rhombohedral BaTiO3 [R3m], -2.4% biaxial strain in the (0001) plane | GGA-PBE | relative change in the (0001) interplanar spacing: 0.768 %